With r²SCAN+U, we obtain for V$_9$O$_{22}$ [P1, no. 1] a number of electrons in occupied 3d states per V atom of 2.9, a normalized first moment of the occupied V 3d projected density of states about the VBM of -4.57 eV, a number of electrons in occupied 2p states per O atom of 4.7 and a normalized first moment of the occupied O 2p projected density of states about the VBM of -3.81 eV. Calculations on Cs2BaSrF6 [P21/c] with r²SCAN yield a number of electrons in occupied 5p states per Cs atom of 5.9, a normalized first moment of the occupied Cs 5p projected density of states about the VBM of -4.83 eV, a number of electrons in occupied 5p states per Ba atom of 5.9, a normalized first moment of the occupied Ba 5p projected density of states about the VBM of -8.30 eV, a number of electrons in occupied 2p states per F atom of 5.8 and a normalized first moment of the occupied F 2p projected density of states about the VBM of -0.53 eV.